First-principles data

Task: estimate the DFT-PBEsol result for the (110) surface of TiSnS4 (space group Imma) (10.2 Å film).
Answer: electron affinity χ 5.6 eV

Q: What does DFT-PBE give for the (11-20) surface of InGaAsSb (space group P3m1) (8.7 Å film)?
A: The electron affinity χ is 4.0 eV.

Task: estimate the DFT-PBE result for the (100) surface plane of TeSe (space group #5) (film 16.7 angstroms in thickness).
Answer: electron affinity χ 4.7 eV

Task: estimate the r2SCAN+rVV10 result for the (11-20) surface plane of Al2NP (space group #156) (film 10.5 angstroms in thickness).
Answer: electron affinity χ 3.8 eV

Experiment gives CdSe (wurtzite, P63mc) an electron affinity of 4.95 eV (300 K).
Task: estimate the DFT (r2SCAN) result for the (10-10) surface plane of hexagonal CdSe (film 3.8 angstroms in thickness).
Answer: electron affinity χ 3.7 eV

Task: estimate the PBE0@PBE result for the (001) surface plane of diamond-cubic Ge (H-terminated 4.3 Å slab).
Answer: electron affinity χ 2.4 eV

Task: estimate the r2SCAN+D3(BJ)-ATM result for the (100) surface plane of ordered Ge0.5Si0.5O2 (space group #65) (film 9.2 angstroms in thickness).
Answer: electron affinity χ 4.7 eV

Task: estimate the HSE06@PBE result for a sheet of PbHgSe2 (space group #160) (layer count 2) (remark: doubtful).
Answer: electron affinity χ 5.6 eV

Task: estimate the DFT (LDA) result for the (11-20) surface plane of ordered AlP0.5As0.5 (space group #160) (film 3.9 angstroms in thickness).
Answer: electron affinity χ 4.0 eV

Task: estimate the AM05 result for the (010) surface plane of LiBO2 (space group #14) (film 10.9 angstroms in thickness).
Answer: electron affinity χ 0.7 eV

Task: estimate the WC result for the (110) surface plane of VNiSi (space group #216) (film 7.8 angstroms in thickness).
Answer: electron affinity χ 4.6 eV

Task: estimate the PBE+D3 result for a sheet of Sb4Ga2Se6Te3 (space group #8) (1L) (remark: doubtful).
Answer: electron affinity χ 4.1 eV